Simulation summary

[DFT (r2SCAN)] AlGaIn2S6 (P1): alloy formation enthalpy from the Cc parent compounds InGaS3 and InAlS3 = 0.446 meV atom⁻¹